DFT results

When the reaction Si2H6(g) → Si2H5* + H* (dissociative adsorption) at the two atoms of one dimer (bare Ge and bare Ge) on otherwise H-covered Si(001)-2×1 (2.36 nm² cell) is calculated with transition-state theory on HSE06-D3(BJ)//r2SCAN+rVV10 (remark: r2SCAN+rVV10 missed its lab check on barriers), the lg(r/s⁻¹) per free surface site, gas → TS, 1 Torr, 400 °C is 2.4, the lg(r/s⁻¹) per free surface site, gas → TS, 1 Torr, 600 °C is 2.3, the lg(r/s⁻¹) per free surface site, gas → TS, 1 Torr, 800 °C is 2.3, the lg(r/s⁻¹) per free surface site, gas → TS, 1 Torr, 1000 °C is 2.3, the log10 of the surface reaction rate constant in s⁻¹, starting from the adsorbed state, at 400 °C is 8.9 and the log10 of the surface reaction rate constant in s⁻¹, starting from the adsorbed state, at 600 °C is 9.6.
We ran r2SCAN-D4//ωB97X-D3(BJ) on dissociative ionization of gas-phase C2H5Br by electron impact to give C2H5⁺ + Br + 2e⁻ (parent molecule: bromoethane) and found that its thermodynamic energy threshold E_thr at 0 K is 11.11 eV.
We ran RPBE//r2SCAN+rVV10 on the reaction HfCp(NMe2)3 → Hf(NMe2)3* + C5H5* (HfCp(NMe2)3 = (cyclopentadienyl)tris(dimethylamido)hafnium) on H-covered Ru(0001) (1 ML, fcc sites) (supercell area of 1.01 nm²) (remark: r2SCAN+rVV10 missed its lab check on barriers; a lower, reacted state exists; crowded by its periodic images) and found that its activation energy from the adsorbed state is 2.73 eV.
When gaseous SiCpH (name: (cyclopentadienyl)hydridosilicon) is calculated with ωB97M-V//ωB97X-D3(BJ) (remark: not checked against measurements), the vertical ionization energy is 8.39 eV, the adiabatic IP is 7.42 eV, the electron affinity at the fixed neutral geometry is 0.05 eV, the adiabatic EA with rearrangement of the anion is 0.41 eV and the vertical photodetachment energy of the anion in its rearranged form is 1.04 eV.